formula	symmetry	theory	remark	energy of mixing ΔE_mix (reference states: Ca₃SnO and Ca₃SiO, both in space group Pm3̄m) [meV/atom]
Ca6SnSiO2	P4/mmm	HSE06 hybrid DFT	doubtful: it includes the strain energy of another functional's geometry	3.296